DFT results

## Ba₂SrAg intermetallic in R3m
PET-MAD-S 1.6 (machine-learned potential) results
polycrystalline shear modulus in the Voigt-Reuss-Hill approximation: 5.34 GPa
VRH-averaged elastic modulus E: 13.78 GPa
elastic stiffness coefficient c11: 18.15 GPa
elastic stiffness coefficient c12: 4.78 GPa
elastic stiffness coefficient c13: 8.08 GPa
elastic stiffness coefficient c33: 21.44 GPa

## Au₃Cu₂In intermetallic in Cmmm, (010) facet, 6.5 Å film
r²SCAN results
mean density of states in a window of roughly ±0.2 eV centred on E_F: 0.308 states/eV per atom